{"compound": "BN", "system": "primary knock-on nitrogen atom, h-BN structure, bonded to 3 B, 192-atom cell, 0 K, r2SCAN+rVV10 lattice parameters, PKA direction [0 -1 1 0.32] in four-index notation, 63° off-bond, 1.2 Å impact parameter on the B atom 2.6 Å ahead", "method": "r²SCAN molecular dynamics", "maximum PKA displacement at a recoil energy of 11.9 eV [Å]": 1.24, "maximum PKA displacement at a recoil energy of 14.3 eV [Å]": 1.45, "maximum PKA displacement at a recoil energy of 17.2 eV [Å]": 1.70, "maximum PKA displacement at a recoil energy of 20.6 eV [Å]": 2.00, "maximum PKA displacement at a recoil energy of 22.6 eV [Å]": 2.28, "maximum PKA displacement at a recoil energy of 24.8 eV [Å]": 4.14}
{"compound": "GaN", "space_group": "No. 186", "system": "primary knock-on gallium atom, hexagonal wurtzite lattice, struck atom bound to 4 nitrogen atoms, cell of 192 atoms at 0 K, knocked towards one of them at roughly 3° to the bond line, 3° from heading straight for a bonded atom and 108° from the hexagonal axis, initial line of flight missing the nitrogen atom 1.9 Å ahead by 0.1 Å", "method": "r²SCAN molecular dynamics", "maximum PKA displacement at a recoil energy of 11.9 eV [Å]": 1.19, "maximum PKA displacement at a recoil energy of 14.3 eV [Å]": 1.34, "maximum PKA displacement at a recoil energy of 17.2 eV [Å]": 1.52, "maximum PKA displacement at a recoil energy of 20.6 eV [Å]": 1.74, "maximum PKA displacement at a recoil energy of 24.8 eV [Å]": 2.10, "maximum PKA displacement at a recoil energy of 27.1 eV [Å]": 3.47}